Calculated properties

We ran harmonic transition-state theory on RPBE//rev-vdW-DF2 on the reaction SiBrI3* → SiI3* + Br* on Si-terminated TaSi2(10-12) (remark: further bonds break past the saddle; the reactant is unbound in this method, so this means little) and found that its log10 of the forward rate constant in s⁻¹ (200 °C) is 11.8, its log10 of the forward rate constant in s⁻¹ (300 °C) is 11.9 and its log10 of the forward rate constant in s⁻¹ (400 °C) is 12.0. We ran r2SCAN+rVV10//rev-vdW-DF2 on SiCl3I(ads) → SiCl3(ads) + I(ads) on Ni-terminated δ-Ni2Si(100) (axes b < a < c) (remark: not checked against measurements) and found that its reaction energy (each species adsorbed separately) is -1.72 eV. We ran r²SCAN on an O atom (bonded to 1 In and 2 Ga; 3.43 Å from the defect) at an O vacancy holding two H (charge +2; as one H on metal and a hydroxyl; the missing O was bonded to 2 Ga and 1 Zn; nearest metals Ga at 1.8 Å, Zn at 2.0 Å, Ga at 2.7 Å, Zn at 3.1 Å and Zn at 3.6 Å) in low-density non-crystalline InGaZnO4 (mass density 5.24 g/cm³) (remark: such values missed their lab check; a learned potential made the glass) and found that its quadrupole coupling C_Q of ¹⁷O is 5.63 MHz and its field-gradient asymmetry η is 0.42. When a free-standing (100) film of 6 cation layers cut from body-centred tetragonal (P42/mnm) AlN (indexed on a 5.3 × 5.3 × 3.1 Å cell, bare) is calculated with r2SCAN+rVV10 (remark: this method missed its lab check), the change from the bulk in the spacing between cation layers 1 and 2 (counted from the surface, mean of both faces) is -5.3 %, the change from the bulk in the spacing between cation layers 2 and 3 (counted from the surface, mean of both faces) is -1.0 % and the change from the bulk in the spacing between cation layers 3 and 4 (counted from the surface, mean of both faces) is -0.4 %. We ran r2SCAN+rVV10 on a full inhibitor layer of 1,2-ethanedithiol (bound by ethanedithiol + OH* → C2H5S2* + H2O) on amorphous HfO2 with 6.7 OH per nm² (1.19 nm² cell, 3.3 molecules per nm²) (remark: one patch of a glass that a learned potential made; some protons have moved; the full layer is unfavourable at 200 °C and 100 Pa) and found that its mean length of the S-Hf bonds to the surface is 2.66 Å, its mean Bader charge of a molecule's largest adsorbed fragment is -0.76 e and its change in the cell's dipole moment from the uninhibited surface (positive if its positive end points outward) is -0.14 e Å. We ran GGA-PBEsol on the band of the antisymmetric Si-H stretch of SiH3 bonded to Ge (2 modes per cell) at the reacting site after the step Si2H6(g) → SiH3* + SiH3* (at two bonded surface atoms (bare Ge and bare Ge)) on H/Si(110) (H-capped everywhere but the reacting site) (1.3 nm² surface cell) (remark: the product may have lower forms) and found that its mean length of the stretching bonds is 1.501 Å. We ran HSE on O-vacancy defect near the interface of an amorphous ZrO2 film on amorphous Al2O3 (z = 3.0 Å into a-Al2O3 (z = 0 at interface 1), bonding neighbors: 3 Al) (remark: one site in one model; a metastable level; the glass itself may hold the carrier; not converged with the cell's size; a lower structure may be missing; this method missed its lab check; includes rebonding) and found that its vertical level above valence band of amorphous ZrO2 (charge +1 to +2) is 1.95 eV, its relaxation energy after the vertical transition (charge +1 to +2) is 2.84 eV and its mass-weighted displacement ΔQ between the charge states (+2/+1) is 10.4 amu^½ Å. We ran HSE06-D3(BJ)//r2SCAN+rVV10 on the reaction Ru(EtCp)* + H2 → RuH(EtCp)* + H* (with that H on an atom that held the fragment) on methylated amorphous SiO2 (a model of SiOCH), with 2.8 Si-CH3 and 1.4 OH per nm², carrying the product of O-H* + Ru(EtCp)2 → O-Ru(EtCp)* + EtCpH (1.45 nm² cell) (remark: not checked against measurements; one patch of a glass that a learned potential made; the precursor's own reaction is doubtful; the slab may have a lower form) and found that its activation barrier (from the adsorbed state) is 0.94 eV, its transition-state energy (relative to the separated reactants) is 0.40 eV and its reaction energy (from the separated reactants to the adsorbed products) is 0.29 eV. When a surface Cu atom (bonded to 9 Cu, and to N of the adsorbate; 0.1 Å above the adsorbate-free surface's top heavy atom; one of 2 alike) beside intact adsorbed Me2NNH2 on clean Cu(111) surface (at a coverage of 1.14/nm²) is calculated with r2SCAN+rVV10, the shortest bond length Cu-Cu is 2.51 Å, the longest bond length Cu-Cu is 2.59 Å and the bond length Cu-N (to the adsorbate) is 2.22 Å. We ran HSE on interstitial oxygen in amorphous indium gallium zinc oxide (In:Ga:Zn = 3:1:2) (site hosting a peroxide anion at net defect charge 0, cation–O distances 2.16 Å (Zn), 2.21 and 2.40 Å (both In) for one atom, 2.12 and 2.25 Å (both In) for the other) (remark: a learned potential made the glass; not checked against measurements, and a related check on crystals missed; one site in one model; includes a lasting rearrangement of the glass) and found that its transition level above valence band (0/-2) is 1.35 eV. When an O atom (bonded to 3 Ga; 2.89 Å from the defect) (the lower in shift of 2 such) at an O vacancy (charge 0; the missing O was bonded to 4 Ga; nearest metals Ga at 1.4 Å, Ga at 2.0 Å, Ga at 2.1 Å, Ga at 2.2 Å and Ga at 3.4 Å) in amorphous Ga2O3 is calculated with r²SCAN (remark: not checked against measurements; a learned potential made the glass; with the core hole its sign may differ), the initial-state O 1s binding-energy shift (relative to its element's mean in the defect-free film) is -0.09 eV and the initial-state O 1s binding-energy shift (relative to the same atom without the defect) is -0.07 eV. When the reaction Ru(C6H6)(chd)* → Ru(chd)* + C6H6* on Al-terminated RuAl(100) (chd: 1,3-cyclohexadiene) is calculated with harmonic transition-state theory on r2SCAN+rVV10//rev-vdW-DF2 (remark: the same calculation in rev-vdW-DF2 missed its lab check on barriers; only an estimate, as no saddle converged), the log10 of the forward rate constant in s⁻¹ (200 °C) is -5.0, the log10 of the forward rate constant in s⁻¹ (300 °C) is -1.9, the log10 of the forward rate constant in s⁻¹ (400 °C) is 0.3, the log10 of the backward rate constant in s⁻¹ (300 °C, per site at unit coverages) is -21.0 and the log10 of the reaction probability per collision from the gas (300 °C) is -13.7. We ran optB88-vdW//rev-vdW-DF2 on the C–C scission step star-C4* → CCC* + C* on the Mo (110) facet (star-C4: three bare carbon atoms around a fourth) (remark: the same calculation in rev-vdW-DF2 missed its lab check) and found that its activation barrier from the adsorbed reactant is 0.28 eV. When the aqueous conversion of [Zn(HPO4)(H2O)5] (octahedral, singlet, ligand bound by 1 phosphoryl O, protonated at phosphoryl O) to [Zn(HPO4)(H2O)3] (tetrahedral, singlet, ligand bound by 1 phosphoryl O, protonated at phosphoryl O) (balanced by liquid water; ligand, in any protonation state: phosphate) is calculated with ωB97M-V/SMD//B3LYP-D4 with no outer waters (remark: not checked against measurements), the standard Gibbs energy change at 25 °C is 21.8 kJ/mol. We ran transition-state theory on rev-vdW-DF2//r2SCAN+rVV10 on tetrakis(ethylmethylamido)hafnium adsorbed on wurtzite CoO(0001) with 5.7 bridging OH per nm² (a model of cobalt's native oxide) (1.40 nm² cell, gas at 10 Pa) (remark: not checked against measurements; includes a rearrangement of the surface; this method nearly closes the oxide's gap) and found that its log10 of the equilibrium fractional coverage by the intact molecule, ignoring reactions (250 °C) is -3.3. We ran r2SCAN+rVV10 on a polar Pca2_1 ZrO2(001) slab between the N faces of two VN(111) electrodes shorted together (thickness 8 cation planes, NaCl-type VN strained to the film, abrupt single-domain model, cubic fluorite as the polarization reference, plane index starting at the interface that P points away from) (remark: not checked against measurements; the electrode is strained by up to 5.0%; an electrode reconstructed) and found that its density of states at the Fermi level in cation plane 1 is 0.0069 per eV per cation, its density of states at the Fermi level in cation plane 2 is 0.00033 per eV per cation, its density of states at the Fermi level in cation plane 3 is 2.2e-05 per eV per cation, its density of states at the Fermi level in cation plane 4 is 1.9e-06 per eV per cation, its density of states at the Fermi level in cation plane 5 is 9.1e-06 per eV per cation and its density of states at the Fermi level in cation plane 6 is 0.00012 per eV per cation. When polar orthorhombic (space group No. 29) HfO2 co-substituted with Al (6.25% of cation sites) and Si (3.12% of cation sites) plus compensating O-site vacancies (1.56% of O sites) (zero stress, single Hf29Al2SiO63 SQS, single domain, axis 1 ∥ long axis, axis 3 ∥ P (fluorite reference)) is calculated with r2SCAN+rVV10 (remark: not checked against measurements), the piezoelectric constant d33,f of a clamped film (along c) is -6.04 pm/V. We ran PBEsol + Boltzmann transport with a constant mean free path on PbGa5Ba5 (P-6m2, no. 187) (r2SCAN-relaxed structure) (remark: the same calculation in r2SCAN missed its lab check; may not be converged) and found that its ordinary weak-field Hall coefficient at 295 K (negative if electron-like) (field along a) is 18.9 ×10⁻¹⁰ m³/C, its ordinary weak-field Hall coefficient at 295 K (negative if electron-like) (field along c) is -5.22 ×10⁻¹⁰ m³/C and its ordinary weak-field Hall coefficient at 295 K (negative if electron-like) (averaged over directions) is 10.9 ×10⁻¹⁰ m³/C. When substitutional S on the Sc site at the Al3Sc(111)/Ti(0001) coincidence interface (one solute per 0.87 nm² of interface, lattice-matched at 1:4 surface cells with a 0° twist, mismatch strain of -1.6% and -1.6% taken up by Ti) is calculated with GGA-PBEsol (remark: not checked against measurements; an idealized interface, with no sites tried inside the Ti), the segregation energy from a substitutional site in bulk Al3Sc (negative if bound) (most stable site) is -2.56 eV. When the reaction Si-O + HF → Si-F + H-O of one molecule with one Si-O bond in amorphous SiOₓ with x = 1.75 (modelled as Si40O70) (at one 1.62 Å bond picked as typical, with the attacked Si bonded to 4 O, and the leaving O to 2 Si at an angle of 125° to the bond, with the molecule beside it, before it reacts) is calculated with r2SCAN+rVV10 (remark: the glass is a bond-switching model), the Bader charge of the attacked Si is 3.26 e, the Bader charge of the leaving O is -1.63 e, the Bader charge of the molecule's F is -0.79 e and the Bader charge of the transferred H is 0.75 e. We ran CCSD(T)//ωB97X-D3(BJ) on gaseous Ru(PMe3) (name: (trimethylphosphine)ruthenium) (remark: not checked against measurements) and found that its vertical ionization energy is 5.92 eV, its adiabatic ionization energy is 5.75 eV, its vertical electron affinity is 0.46 eV, its adiabatic electron affinity is 0.59 eV and its anion vertical detachment energy is 0.62 eV. We ran harmonic transition-state theory on r2SCAN+rVV10//rev-vdW-DF2 on CH2CH* → C2H2* + H* on Al/Ni-terminated NiAl(110) (remark: the same calculation in rev-vdW-DF2 missed its lab check on barriers) and found that its log10 of the forward rate constant in s⁻¹ (200 °C) is 8.6, its log10 of the forward rate constant in s⁻¹ (300 °C) is 9.4, its log10 of the forward rate constant in s⁻¹ (400 °C) is 9.9 and its log10 of the backward rate constant in s⁻¹ (300 °C, per site at unit coverages) is 4.5. We ran scalar-relativistic PBE0 on an isolated system of one neutral hafnium atom and one neutral gold atom (CM-frame energies, classical scattering off the repulsive wall of the lowest electronic state found) (remark: not checked against measurements) and found that its momentum-transfer cross section (at 100 eV) is 5.39 Å², its momentum-transfer cross section (at 300 eV) is 3.61 Å², its momentum-transfer cross section (at 1000 eV) is 2.18 Å² and its momentum-transfer cross section (at 3000 eV) is 1.29 Å². We ran B3LYP-D4/C-PCM on the first transition state in the aqueous cleavage of the Si-N bond of Si(NH2)2-NH in the ring Si(NH2)2NH(SiH2NH)3 (a cluster model of silicon nitride) by HF (3 further explicit waters, etchant at 1 mol/L, associative path; at this point: Si-F forms) and found that its Si-N distance (bond to the leaving group) is 1.711 Å, its magnitude of the imaginary frequency is 136 cm-1, its Si-F distance (forming bond) is 2.302 Å and its angle between the forming bond and the bond to the leaving group is 80 degrees. We ran RPBE ΔSCF on r2SCAN+rVV10 geometries on a C atom (in CH3In; bonded to 3 H and In) of reacted InMe3 (split into CH3In (on Ir) and 2 × CH3 (on Ir)) on (2×2)-O_fcc/Ir(111) at θ_O = 0.25 (at a coverage of 0.98/nm²) (remark: its lab check passed, but had no case like this; other products may be lower) and found that its core-level C 1s binding energy (from the Fermi level, calibrated to one measured line) is 283.92 eV. We ran ωB97X-D3(BJ) on the gas-phase proton-transfer reaction GeH4 + CH3OH → GeH3OCH3 + H2 and found that its reaction entropy at 298 K and 1 bar is -17.3 J/(mol K) and its zero-point contribution to the reaction enthalpy is -15.3 kJ/mol. When dissociative electron attachment to gas-phase MoCl2Br yielding MoCl2⁻ + Br is calculated with CCSD(T)//ωB97X-D3(BJ) (remark: not checked against measurements), the thermochemical threshold energy at 0 K is 0.86 eV. We ran r2SCAN-D4//ωB97X-D3(BJ) on the gas-phase dissociation GeCl4(NHMe2) → GeCl4 + HNMe2 (remark: not checked against measurements) and found that its bond dissociation energy at 0 K is 0.35 eV. When KTaO3 in its perovskite form ((001) layer biaxially strained by -2%, P4mm space group) is calculated with GGA-PBEsol (remark: not checked against measurements), the strain energy relative to the stress-free cell is 76.1 meV per formula unit and the mean in-plane stress (positive if tensile) is -9.3 GPa. When the reaction Hf(NMe2)4 → C8H23HfN4* + H* (by C-H scission; Hf(NMe2)4 = tetrakis(dimethylamido)hafnium) at a full inhibitor layer of 1-hexyne (bound by BuCCH → C6H9* + ½ H2; 5.4 per nm²), less one molecule per cell, on clean W(110) surface (1.48 nm² surface unit cell, gas-phase pressure of 10 Pa) is calculated with transition-state theory on r2SCAN+rVV10 (remark: not checked against measurements; with estimated vibrations), the Arrhenius activation energy of the reaction from the adsorbed state (250 °C) is 1.39 eV, the log10 of the prefactor of the reaction from the adsorbed state in s⁻¹ (250 °C) is 8.5, the log10 of the rate constant of the reaction from the adsorbed state in s⁻¹ (250 °C) is -4.8 and the log10 of the reaction probability per collision (250 °C) is -19.4. We ran r2SCAN ΔSCF on r2SCAN+rVV10 geometries on a Cl atom (in Cl2Hf; bonded to Hf, and to Si of the surface) of reacted HfCl4 (split into Cl2Hf (on N and Si) and 2 × Cl (on Si)) on bare (10-10) face of beta-Si3N4 (at a coverage of 0.76/nm²) (remark: its lab check passed, but had no case like this; other products may be lower) and found that its core-level Cl 2p3/2 binding energy (from the vacuum level of the adsorbate-free surface, calibrated to one measured line) is 206.44 eV. We ran r²SCAN on a free-standing 0.76 nm thick (100) film of Rh (Fm-3m) (4 atomic layers, with 6.9 H atoms/nm² adsorbed in an ordered layer on the top face) (remark: magnetic here, unlike the bulk, perhaps spuriously; functionals differ widely on its moments) and found that its density of states at the Fermi level (per atom of the conductor) is 1.52 states/(eV atom).